DFT results

Calculations on Ca2Zn4SiGe3 (Amm2) with r2SCAN (remark: doubtful: the cell and its end members may not have kept one structure) yield an energy of mixing from CaZn2Si2 and CaZn2Ge2 in the I4/mmm structure of 1.155 meV/atom.